Simulation summary

[v2-sregTM] TaMo2ReSe8 (space group Pmm2), Nb substituting for Mo (site 2 of 2), 1 in 4: N(E) within ~0.4 eV of EF = 0.349 states/eV per atom, DOS spin polarization near EF = 4.31 %, net μ_spin per cell = 0.279 Bohr magnetons, maximum local spin moment = 0.141 Bohr magnetons